DFT results

[DFT (LDA)] tetragonal AlCuTe₂ [I4̄2d]: formation energy from the elements = -0.31 eV per atom
[TM] Ti3VCN3 [Pmm2] (remark: doubtful: it includes the strain energy of another functional's geometry): formation energy from the elements = -1.48 eV per atom
[N12] trigonal Mo₃N₄W [P3̄m1]: formation energy from the elements = -0.30 eV per atom
[DFT-r2SCAN] tetragonal CdLiNaSnTe₄ [I4̄]: formation energy from the elements = -0.66 eV per atom
[r2SCAN+rVV10+SOC] tetragonal InIrY₂ [P4/mmm]: formation energy from the elements = -0.75 eV per atom
[WC] orthorhombic BiGa₂LaO₆ [Imm2] (remark: doubtful: it includes the strain energy of another functional's geometry): formation energy from the elements = -2.14 eV per atom
[DFT-r2SCAN] rhombohedral MoO₆Y₃ [R3̄]: formation energy from the elements = -3.34 eV per atom
[MACE-MPA-0+D3(BJ) (machine-learned potential)] tetragonal BeCdGeO₄ [I4̄]: formation energy from the elements = -2.01 eV per atom
[DFT (LDA)] NbW3TiC5 [P3m1] (remark: doubtful: it includes the strain energy of another functional's geometry): formation energy from the elements = -0.23 eV per atom
[MACE-MPA-0 (machine-learned potential)] tetragonal In₂NiPdZn₂Zr₂ [P4̄m2]: formation energy from the elements = -0.38 eV per atom
[DFT (LDA)] monoclinic AsCd₂Ge₂P₃ [C2]: formation energy from the elements = -0.08 eV per atom
[DFT-r2SCAN] Ca2AuSn [P4/mmm]: formation energy from the elements = -0.77 eV per atom